Simulation summary

Task: estimate the RPBE result for the Ti-decorated Σ9 [1-10] (221) symmetrical tilt GB in CsCl-type NiAl (Ti on Ni sites) (1.35 solute atoms per nm²) (remark: not checked against measurements; a lower structure may exist).
Answer: segregation energy from the same sort of site in bulk NiAl (negative if bound) (most stable site) -1.09 eV